Formula, Space group, System, Theory, Remark, Result
cubic platinum dialuminide, Fm-3m, "fluorite lattice, [100] tensile loading under constant 4 GPa hydrostatic confinement, all other strains free to relax, stress and strain as increments from the hydrostatic preload", DFT (r2SCAN), past the first instability in r2SCAN, enthalpy per atom at 10% tensile strain relative to zero strain 43.9 meV atom⁻¹; enthalpy per atom at 12.5% tensile strain relative to zero strain 65.8 meV atom⁻¹; enthalpy per atom at 15% tensile strain relative to zero strain 91.9 meV atom⁻¹; enthalpy per atom at 17.5% tensile strain relative to zero strain 122.4 meV atom⁻¹; enthalpy per atom at 20% tensile strain relative to zero strain 157.3 meV atom⁻¹; enthalpy per atom at 22.5% tensile strain relative to zero strain 197.4 meV atom⁻¹
cubic scandium trialuminide, Pm-3m, "L12 structure, tension along [111] at a constant pressure of 8 GPa, other stresses relaxed, stress and strain taken relative to the hydrostatic state", DFT (r2SCAN), -, enthalpy per atom at 15% tensile strain relative to zero strain 197.9 meV atom⁻¹; enthalpy per atom at 17.5% tensile strain relative to zero strain 253.7 meV atom⁻¹; enthalpy per atom at 20% tensile strain relative to zero strain 311.3 meV atom⁻¹; enthalpy per atom at 22.5% tensile strain relative to zero strain 369.4 meV atom⁻¹; enthalpy per atom at 25% tensile strain relative to zero strain 427.5 meV atom⁻¹; enthalpy per atom at 27.5% tensile strain relative to zero strain 485.7 meV atom⁻¹